a-InGaZnO4 (cooling rate 270 K/ps), O atom (bonded to 2 In and 1 Zn; 2.67 Å from the defect) at interstitial H (charge -1; as H on metal; nearest metals Zn at 1.7 Å, In at 1.8 Å, Ga at 3.0 Å, Zn at 3.0 Å and Ga at 3.5 Å) by DFT (r2SCAN) (remark: such values missed their lab check; a learned potential made the glass; usually not the lowest form at this charge) => quadrupole coupling C_Q of ¹⁷O 5.30 MHz, field-gradient asymmetry η 0.42